## monoclinic HfO2, defect pair of a Sr substitutional on Hf and a missing O atom (Sr_Hf–v_O), charge -2, on the O site with 3 Hf at 2.04 to 2.14 Å, atom: Sr with 6 O at 2.28 to 2.56 Å, part of the defect
r²SCAN ΔSCF results
remark: such values missed their lab check, which had only other elements
Sr 3d core-level shift with respect to Sr_Hf in the -2 charge state: 0.11 eV
initial-state Sr 3d binding-energy shift with respect to the Sr_Hf defect with charge -2: 0.36 eV
final-state contribution to the Sr 3d core-level shift relative to Sr on the Hf site in charge state -2: -0.25 eV